{"compound": "BaGaTaO5", "space_group": "C2/c", "system": "holes", "method": "HSE06 with spin–orbit coupling", "thermopower at 600 K for a doping level of 1e+18 cm⁻³ [μV K⁻¹]": 779, "thermopower at 600 K for a doping level of 1e+19 cm⁻³ [μV K⁻¹]": 581, "thermopower at 600 K for a doping level of 1e+20 cm⁻³ [μV K⁻¹]": 383, "thermopower at 600 K for a doping level of 1e+21 cm⁻³ [μV K⁻¹]": 189}